Calculated properties

## K4Ge(P2S6)2 (C2/c)
r2SCAN+D4 results
unit-cell edge length a: 12.087 Å
b-axis length: 7.813 Å
cell length c: 23.236 Å
unit cell parameter beta: 100.06 deg

## ferroelectric LiNbO3 (#161)
PBE+D3 results
unit-cell edge length a: 5.130 Å
cell length c: 13.890 Å
experiment: a = 5.148 Å (single crystal)